With DFT (r2SCAN), we obtain for TlSrSeCl (space group #160) a r2SCAN E_g w/o SOC of 2.88 eV. Calculations on lead titanium oxide (space group #74) with DFT (r2SCAN) yield a r2SCAN E_g w/o SOC of 1.87 eV. With DFT (r2SCAN), we obtain for strontium fluorosilicate (space group #225) a r2SCAN E_g w/o SOC of 7.97 eV. With DFT (r2SCAN), we obtain for K₂Zn₂O₃ (space group #12) a r2SCAN E_g w/o SOC of 1.99 eV.